Calculated properties

## MgCaRb₂F₆ (P4/mbm)
DD-r2SCANH with spin-orbit coupling results
Eg^dir − Eg (DD-r2SCANH): 0.00 eV

## Ga₃ScN₄ (Cm)
DD-r2SCANH with spin-orbit coupling results
Eg^dir − Eg (DD-r2SCANH): 0.05 eV

## LiSr3AlSb2Se2 (P2/m)
DD-r2SCANH with spin-orbit coupling results
Eg^dir − Eg (DD-r2SCANH): 0.08 eV

## ScRbF₄ (Cmcm)
DD-r2SCANH with spin-orbit coupling results
Eg^dir − Eg (DD-r2SCANH): 0.02 eV